First-principles data

formula	symmetry	method	formation energy [eV/atom]	experimental value
Bi2B8O15	P-1	r2SCAN meta-GGA	-2.35	-
BeNiF6	P-1	r2SCAN meta-GGA	-2.27	-
ThZrIr2Sb2	P21/m	r2SCAN+D4	-0.87	-
Th2RuPtSb4	P-4m2	r2SCAN meta-GGA	-0.75	-
Mo4Sn	P4/nmm	r2SCAN meta-GGA	0.12	-
B2 LuIr	Pm-3m	r2SCAN meta-GGA	-1.01	formation enthalpy = -171 kJ/mol (298 K, high temperature calorimetry)
Ir5In2Ga4	I4/mmm	r2SCAN meta-GGA	-0.34	-
Li3Mg2SbTe2	R3m	r2SCAN meta-GGA	-0.95	-
Ba2ZnBr2Cl4	P21	r2SCAN+rVV10	-2.33	-
Hf2Ti2NbSn3	C2/m	DFT-LDA	-0.43	-
La4NiN	Cmc21	r2SCAN meta-GGA	-0.56	-
BaTa2O6	P4/mmm	r2SCAN meta-GGA	-3.23	-
ZrHg3	Pm-3m	r2SCAN meta-GGA	-0.12	-
LaNiGe3	I4mm	r2SCAN meta-GGA	-0.64	-
ThAu3N	P4/nmm	r2SCAN meta-GGA	-0.84	-
BH2	I41	r2SCAN+rVV10	0.10	-